DFT results

compound & space group & system & method & remark & result \\
\hline
Zr5Ge3N & P63/mcm & - & r²SCAN+SOC & - & density of states within about 0.4 eV of the Fermi level 0.429 states/eV per atom \\
TiRhCu & I4mm, tetragonal & neutral O interstitial, 27-atom host supercell & PBEsol & - & density of states within about 0.4 eV of the Fermi level 0.598 states/eV per atom \\
Ba2MnZn2As2O2 & I4/mmm, tetragonal & - & PBEsol & - & density of states within about 0.4 eV of the Fermi level 0.298 states/eV per atom; spin polarisation near the Fermi level -62.56 %; largest spin moment on one atom 3.872 μB \\
Hf2Zr3N4 & P-3m1, trigonal & neutral Zr monovacancy (3-fold site), 36-atom host supercell & PBEsol & - & density of states within about 0.4 eV of the Fermi level 0.455 states/eV per atom \\
Sr3Ni3Ga4 & R3m, rhombohedral & neutral O interstitial, 30-atom host supercell & HSE06 & doubtful: the average over energy may be far from the value at the Fermi level itself, and can even change the other way & density of states within about 0.4 eV of the Fermi level 0.312 states/eV per atom \\
Ba2PtCuSb2 & P-6m2 & neutral C interstitial, 24-atom cell & r²SCAN+SOC & - & density of states within about 0.4 eV of the Fermi level 0.315 states/eV per atom \\
Pd2AuSn4 & R-3m, rhombohedral & neutral Sn-on-Au antisite, 28-atom host supercell & PBEsol & - & density of states within about 0.4 eV of the Fermi level 0.351 states/eV per atom \\
Ru2B3 & P6_3/mmc, hexagonal & Ga-on-B substitution (3-fold site), 16.7% Ga substitution & HSE06 & - & density of states within about 0.4 eV of the Fermi level 0.178 states/eV per atom \\